First-principles data

With RPBE, we obtain for PbAl2HfO6 (space group P4/mmm) (2 GPa) (remark: doubtful) a hole effective mass (harmonic mean over directions) of 2.326 m₀.
With PBEsol, we obtain for AgBF4 (silver fluoborate) (space group Cmcm) (remark: doubtful) a hole effective mass (harmonic mean over directions) of 4.511 m₀.
With r2SCAN, we obtain for In3Al2BN6 (space group P3m1) a hole effective mass (harmonic mean over directions) of 0.463 m₀.
Calculations on TiSiC2 (space group P3m1) (constrained to the ZrSiC2 lattice) with PBEsol (remark: doubtful) yield a hole effective mass (harmonic mean over directions) of 1.720 m₀.
Calculations on HfSi2O6 (space group C222) (constrained to the TiSi2O6 lattice) with PBE (remark: doubtful) yield a hole effective mass (harmonic mean over directions) of 1.742 m₀.
With PBE+D3, we obtain for In3BP4 (space group P-43m) a hole effective mass (harmonic mean over directions) of 0.485 m₀.
Calculations on Sr2PbZrO6 (space group Fm-3m) (7.5 GPa) with SCAN yield a hole effective mass (harmonic mean over directions) of 1.254 m₀.
Calculations on ordered AlP0.5As0.5 (space group P3m1) with GLLB-SC yield a hole effective mass (harmonic mean over directions) of 0.410 m₀.
With PBEsol, we obtain for Mg3In2GeO8 (space group Cm) (remark: doubtful) a hole effective mass (harmonic mean over directions) of 4.259 m₀.
Calculations on ScIn2AlN4 (space group Fmmm) with r2SCAN+D3(BJ)-ATM (remark: doubtful) yield a hole effective mass (harmonic mean over directions) of 0.679 m₀.
Calculations on cubic trilithium bismuthide (-1.5% axial strain in the [111] direction) with r2SCAN yield a hole effective mass (harmonic mean over directions) of 0.221 m₀, a total energy per atom referenced to zero strain of 1.236 meV/atom and a uniaxial normal stress (compression negative) of -1.388 GPa.
Calculations on K2ReCl3Br3 (space group R3m) with PBE yield a hole effective mass (harmonic mean over directions) of 1.946 m₀ and a maximum local spin moment of 2.203 μ_B.
Calculations on Ba3ZrHf2O9 (space group P4/mmm) (under biaxial strain of +0.5% in the (001) plane) with PBEsol (remark: doubtful) yield a hole effective mass (harmonic mean over directions) of 1.211 m₀.
With PBE+D3(BJ), we obtain for ordered CdS0.75Se0.25 (space group P3m1) (under biaxial strain of -1.5% in the (0001) plane) a hole effective mass (harmonic mean over directions) of 0.321 m₀, a total energy per atom referenced to zero strain of 3.451 meV/atom and a mean in-plane stress σ∥ (positive = tensile) of -1.341 GPa.
With PBE, we obtain for an atomically thin sheet of InSbSe3 (constrained to the BiSbSe3 lattice) (remark: doubtful) a hole effective mass (harmonic mean over directions) of 0.414 m₀.
With PBEsol, we obtain for Ga2Al2SbAs3 (space group Fmm2) (+3.6% shear strain between [001] and [010]) a hole effective mass (harmonic mean over directions) of 0.129 m₀, a total energy per atom referenced to zero strain of 4.677 meV/atom and a shearing stress of 1.706 GPa.